Crystal & System & Theory & Remark & BE(W 4f7/2) relative to the Fermi edge with single-line experimental calibration [eV] & W 4f7/2 CLS relative to the substrate component [eV] \\
\hline
pristine tungsten (110) substrate & surface W atom (bonded to 10 W, and to Si of the adsorbate; level with the adsorbate-free surface's top heavy atom) beside reacted Si(nPr)(OMe)3 (split into C5H13O2Si (on W) and CH3O (on W)), areal coverage of 0.67 per square nanometer & PBEsol ΔSCF on r2SCAN+rVV10 geometries & its lab check passed, but had no case like this; other products may be lower & 30.92 & -0.47 \\